Computed values

rubidium indium iodide RbIn$_{4}$I$_{5}$, slab model of the (100) surface, parent-cubic {310} orientation, thickness of about 11 Å, with replacement of the outermost indium by thallium by PBEsol → E$_{vac}$ − E$_{VBM}$ 4.56 eV
monoclinic cesium barium thorium sulfide Cs$_{2}$BaThS$_{4}$ (P2/m) by MACE-MPA-0 (machine-learned potential) → B$_{0}$ 32 GPa
orthorhombic YGe$_{2}$NbO$_{6}$ (Amm2) by r²SCAN+D3(BJ)-ATM → atomic volume 14.8 Å³ per atom
monoclinic silver gold copper fluoride AgAuCu$_{2}$F$_{12}$ (C2) by LDA (remark: doubtful: it includes the strain energy of another functional's geometry) → E$_{form}$ -1.48 eV per atom
Pb2Sn2S3Te (P-1), (100) surface, 13.8 Å film by r2SCAN (remark: doubtful: the cells may differ in a second way, such as a distortion that only some of them made, so their differences needn't come from the stated change) → surface formation energy 0.23 J/m^2
cubic V-Mo compound VMo$_{3}$(110) surface (Fm$\bar{3}$m), thickness t = 8.7 Å by PBEsol → computed E$_{gap}$ 0.00 eV
trigonal ordered PtS$_{0.25}$Se$_{1.75}$ (P3m1), Br substituting for Se (Br$_{\mathrm{Se}}$) (site 1 of 7), on 1 of 21 sublattice sites by r²SCAN+rVV10+SOC → density of states within about 0.4 eV of the Fermi energy 0.271 states/eV per atom
Ruddlesden-Popper barium orthostannate by PBEsol → computed E$_{gap}$ 2.76 eV